According to PET-OMAD-S (machine-learned potential), LiCuGeSe3 in P1 (m/n superlattice, m = 1, n = 1) has a shear modulus (Hill average) of 18.05 GPa, a Young's modulus (Hill average) of 47.98 GPa, a highest zone-centre vibration of the computed cell of 398.6 cm⁻¹, a Poisson's ratio (Hill average) of 0.329, a longitudinal speed of sound in a polycrystal of 3.835 km/s and a transverse speed of sound in a polycrystal of 1.937 km/s. According to SevenNet-0 (machine-learned potential), CrFeIr2 in P2/m (m/n superlattice, m = 2, n = 2) has a shear modulus (Hill average) of 71.60 GPa, a Young's modulus (Hill average) of 198.8 GPa, a Poisson's ratio (Hill average) of 0.388, a longitudinal speed of sound in a polycrystal of 5.003 km/s, a transverse speed of sound in a polycrystal of 2.138 km/s and an elastic Debye temperature of 305.6 K. According to PET-OMat-S (machine-learned potential), ordered Hf1.5Ti1.5Au in Pmma (m/n superlattice, m = 2, n = 2) has a shear modulus (Hill average) of 50.86 GPa, a Young's modulus (Hill average) of 133.3 GPa, a Poisson's ratio (Hill average) of 0.310, a longitudinal speed of sound in a polycrystal of 3.981 km/s, a transverse speed of sound in a polycrystal of 2.087 km/s and an elastic Debye temperature of 260.1 K. At the PET-OMAD-S (machine-learned potential) level, Y6Ru4ZnCd in P4/mmm (1 + 1 superlattice) shows a shear modulus (Hill average) of 38.28 GPa, a Young's modulus (Hill average) of 100.2 GPa, an elastic constant C11 of 165.0 GPa, an elastic constant C12 of 54.67 GPa, an elastic constant C13 of 57.66 GPa and an elastic constant C33 of 122.2 GPa. At the MACE-MPA-0 (machine-learned potential) level, rock salt InSe shows a shear modulus (Hill average) of 16.20 GPa, a Young's modulus (Hill average) of 42.02 GPa, an elastic constant C11 of 69.11 GPa, an elastic constant C12 of 17.16 GPa, an elastic constant C44 of 11.70 GPa and a Poisson's ratio (Hill average) of 0.297. According to PET-MAD-S 1.6 (machine-learned potential), ZnCdC2N4 in R-3m (m/n superlattice, m = 1, n = 1) has a shear modulus (Hill average) of 30.02 GPa, a Young's modulus (Hill average) of 82.40 GPa, an elastic constant C11 of 119.5 GPa, an elastic constant C12 of 77.66 GPa, an elastic constant C13 of 83.59 GPa and an elastic constant C33 of 326.3 GPa. According to SevenNet-0 (machine-learned potential), SrNiRuSi2 in I-4m2 has a shear modulus (Hill average) of 36.14 GPa, a Young's modulus (Hill average) of 94.70 GPa, an elastic constant C11 of 161.4 GPa, an elastic constant C12 of 64.84 GPa, an elastic constant C13 of 59.98 GPa and an elastic constant C33 of 90.36 GPa. According to MACE-MPA-0 (machine-learned potential), FeCoGaGe in P4/nmm (1 + 1 superlattice) has a shear modulus (Hill average) of 62.63 GPa, a Young's modulus (Hill average) of 167.5 GPa, a Poisson's ratio (Hill average) of 0.338, a longitudinal speed of sound in a polycrystal of 5.346 km/s, a transverse speed of sound in a polycrystal of 2.647 km/s and an elastic Debye temperature of 387.0 K.